With r²SCAN, we obtain for an isolated In solute atom in NiSi (No. 59) (remark: it replaces Si) a heat of solution at saturation of 1.40 eV and a change of volume of 9.6 Å³ per solute atom.
Calculations on a dilute Mn solute in Bi8Se9 (R-3m) with r2SCAN+rVV10 (remark: it replaces Bi) yield a heat of solution at saturation of 0.19 eV, a change of volume of -16.6 Å³ per solute atom and a solute moment of 4.4 μB.
With r²SCAN, we obtain for a dilute B solute on Ge's site in YPd2Ge2 (I4/mmm) a heat of solution at saturation of 1.14 eV and a change of volume of -12.0 Å³ per solute atom.
Calculations on dilute B substituting for Si (B_Si) in C40 Si2V with r²SCAN yield a heat of solution at saturation of 1.79 eV and a change of volume of -6.0 Å³ per solute atom.
With r²SCAN, we obtain for an isolated Ba solute atom in B2 AlCo (remark: it replaces Al) a heat of solution at saturation of 7.12 eV and a change of volume of 18.9 Å³ per solute atom.
With r²SCAN, we obtain for an isolated Se solute atom in α-Si3Ta5 (No. 140) (remark: it replaces Si) a heat of solution at saturation of 1.95 eV and a change of volume of 1.4 Å³ per solute atom.
With r²SCAN, we obtain for a dilute Sb solute in Zr2Si (I4/mcm) (remark: it replaces Si) a heat of solution at saturation of 0.46 eV and a change of volume of 9.8 Å³ per solute atom.
With r²SCAN, we obtain for a dilute C solute on S's site in V5S4 (I4/m) a heat of solution at saturation of 1.73 eV, a change of volume of -6.3 Å³ per solute atom and a solute moment of 0.1 μB.